When ordered Zr₀.₅Ti₀.₅N [P4/mmm, no. 123] is calculated with PBE, the average volume per atom is 11 Å^3/atom.